DFT results

Formula; Space group; Case; Theory; Remark; Computed band gap [eV]
Y₂InGaO₆; P6̄m2; uniaxial [112̄0] strain of -1%; GGA-PBEsol; -; 2.3
CdMg₃S₃Te; P3m1; -; AM05; doubtful; 0.0